trigonal Mo4N3Re in P3m1 / Meep, on r²SCAN / wire-grid polarisation extinction ratio for 365 nm light 49.9 dB / wire-grid polarizer transmittance at 365 nm 59 %
Ti3TaFe2NiIrAs4 in Cm / Meep, on r²SCAN with the gap of HSE06 / wire-grid polarisation extinction ratio for 365 nm light 52.1 dB / wire-grid polarizer transmittance at 365 nm 59 %
ScPtBi in F-43m / Meep, on r²SCAN / wire-grid polarisation extinction ratio for 365 nm light 31.8 dB / wire-grid polarizer transmittance at 365 nm 65 %
rhombohedral AsGaGe2 in R3m / Meep, on r²SCAN with the gap of HSE06 / wire-grid polarisation extinction ratio for 365 nm light 32.1 dB / wire-grid polarizer transmittance at 365 nm 62 %
rhombohedral In5Lu5Se2Te8 in R-3m, gap: HSE06, wavelength: 365, period: 100, width: 30, height: 180 / Meep, on r²SCAN with the gap of HSE06 / wire-grid polarisation extinction ratio for 365 nm light 64.9 dB / wire-grid polarizer transmittance at 365 nm 52 %
half-Heusler AlLiSi, gap: HSE06, wavelength: 365, period: 100, width: 30, height: 150 / an index that was given by hand (remark: with an index that was given by hand) / wire-grid polarisation extinction ratio for 365 nm light 65.6 dB / wire-grid polarizer transmittance at 365 nm 58 % / film refractive index at 365 nm 4.04 / 365 nm k value of the film 2.41
orthorhombic Bi3CoHf3Ir2 in Imm2 / Meep, on r²SCAN with the gap of HSE06 / wire-grid polarisation extinction ratio for 365 nm light 51.0 dB / wire-grid polarizer transmittance at 365 nm 54 %
rhombohedral CdS2Sb2Se2 in R-3m, gap: HSE06, wavelength: 365, period: 100, width: 30, height: 150 / Meep, on r²SCAN+rVV10 with the gap of HSE06 / wire-grid polarisation extinction ratio for 365 nm light 51.7 dB / wire-grid polarizer transmittance at 365 nm 58 %
Re3Mn in P63/mmc / Meep, on r²SCAN / wire-grid polarisation extinction ratio for 365 nm light 40.5 dB / wire-grid polarizer transmittance at 365 nm 66 %
cubic RuTe2 in Pa-3 / Meep, on r²SCAN with the gap of HSE06 / wire-grid polarisation extinction ratio for 365 nm light 51.3 dB / wire-grid polarizer transmittance at 365 nm 53 %
orthorhombic Bi2S4Sn in Pnma, gap: own, wavelength: 365, period: 100, width: 30, height: 150 / Meep, on r²SCAN with the gap of VASP's r²SCAN / wire-grid polarisation extinction ratio for 365 nm light 49.1 dB / wire-grid polarizer transmittance at 365 nm 60 %
Mg5Ag2Sb4 in P-42m / Meep, on r²SCAN with the gap of HSE06 / wire-grid polarisation extinction ratio for 365 nm light 52.2 dB / wire-grid polarizer transmittance at 365 nm 54 %
rhombohedral Ge3Ir2Te3 in R-3 / Meep, on r²SCAN with the gap of HSE06 / wire-grid polarisation extinction ratio for 365 nm light 51.9 dB / wire-grid polarizer transmittance at 365 nm 52 %
triclinic Co3O9Pd2 in P-1, gap: HSE06, wavelength: 365, period: 100, width: 30, height: 150 / Meep, on r²SCAN with the gap of HSE06 / wire-grid polarisation extinction ratio for 365 nm light 27.7 dB / wire-grid polarizer transmittance at 365 nm 66 %
tetragonal B4Os3RhSr in I-4 / Meep, on r²SCAN / wire-grid polarisation extinction ratio for 365 nm light 28.2 dB / wire-grid polarizer transmittance at 365 nm 66 %
trigonal NTa2 in P-31m / Meep, on r²SCAN / wire-grid polarisation extinction ratio for 365 nm light 35.5 dB / wire-grid polarizer transmittance at 365 nm 64 %
monoclinic AsDySb2Se6 in P21/m / Meep, on r²SCAN with the gap of HSE06 / wire-grid polarisation extinction ratio for 365 nm light 52.4 dB / wire-grid polarizer transmittance at 365 nm 60 %
orthorhombic FO15V8 in Pmm2, gap: HSE06, wavelength: 365, period: 100, width: 30, height: 150 / Meep, on r²SCAN+U / wire-grid polarisation extinction ratio for 365 nm light 14.3 dB / wire-grid polarizer transmittance at 365 nm 75 %
orthorhombic CoMnSi4 in Cmce / Meep, on r²SCAN with the gap of HSE06 / wire-grid polarisation extinction ratio for 365 nm light 48.9 dB / wire-grid polarizer transmittance at 365 nm 59 %
cubic Hf2IrRh3Zn2 in Pn-3m / Meep, on r²SCAN / wire-grid polarisation extinction ratio for 365 nm light 31.6 dB / wire-grid polarizer transmittance at 365 nm 65 %
orthorhombic As3SbSi2 in Pbam / Meep, on r²SCAN+rVV10 with the gap of HSE06 / wire-grid polarisation extinction ratio for 365 nm light 39.5 dB / wire-grid polarizer transmittance at 365 nm 55 %
trigonal AuPt2Sb2Sc3Sn in P3m1, gap: G0W0, wavelength: 365, period: 100, width: 30, height: 150 / Meep, on r²SCAN with the gap of G0W0@r²SCAN / wire-grid polarisation extinction ratio for 365 nm light 33.4 dB / wire-grid polarizer transmittance at 365 nm 64 %
Y2InN in Cmcm / Meep, on r²SCAN / wire-grid polarisation extinction ratio for 365 nm light 23.1 dB / wire-grid polarizer transmittance at 365 nm 65 %
monoclinic Al3Ga2O8 in C2/m / Meep, on r²SCAN / wire-grid polarisation extinction ratio for 365 nm light 0.5 dB / wire-grid polarizer transmittance at 365 nm 92 %
cubic CRu3Sc in Pm-3m / Meep, on r²SCAN / wire-grid polarisation extinction ratio for 365 nm light 44.5 dB / wire-grid polarizer transmittance at 365 nm 62 %
θ-NTa, gap: HSE06, wavelength: 365, period: 100, width: 30, height: 225 / Meep, on r²SCAN / wire-grid polarisation extinction ratio for 365 nm light 60.4 dB / wire-grid polarizer transmittance at 365 nm 47 %
hexagonal SiSn in P63mc / Meep, on r²SCAN with the gap of HSE06 / wire-grid polarisation extinction ratio for 365 nm light 53.7 dB / wire-grid polarizer transmittance at 365 nm 49 %
trigonal CaGe3Si4 in P-3m1 / Meep, on r²SCAN with the gap of HSE06 / wire-grid polarisation extinction ratio for 365 nm light 48.7 dB / wire-grid polarizer transmittance at 365 nm 53 %
cubic CdO4Rh2 in Fd-3m / Meep, on r²SCAN with the gap of HSE06 / wire-grid polarisation extinction ratio for 365 nm light 9.1 dB / wire-grid polarizer transmittance at 365 nm 81 %
ScPtAs in F-43m / Meep, on r²SCAN / wire-grid polarisation extinction ratio for 365 nm light 32.4 dB / wire-grid polarizer transmittance at 365 nm 64 %
Li4In7AlGe4Sb4 in R3m, gap: HSE06, wavelength: 365, period: 100, width: 30, height: 200 / Meep, on r²SCAN+rVV10 with the gap of HSE06 (remark: a lower bound) / wire-grid polarisation extinction ratio for 365 nm light 66.9 dB
rhombohedral As2CoNiScZr in R3m, gap: HSE06, wavelength: 365, period: 100, width: 30, height: 150 / an index that was given by hand (remark: a lower bound, with an index that was given by hand) / wire-grid polarisation extinction ratio for 365 nm light 67.6 dB